SiP in P-3m1, neutral P vacancy, 36-atom cell by DSH (remark: doubtful) -> net spin magnetisation per cell 0.250 Bohr magnetons, largest on-site spin moment 0.012 Bohr magnetons
Sn$_2$GePb in C2/m by PBEsol -> V/N 33.1 Å³/atom